DFT-r2SCAN gives SrInGaO₄ (Imma, no. 74) a transverse wave speed c_T in a polycrystalline solid of 2.313 km/s and a Debye temperature from elastic constants of 325.0 K.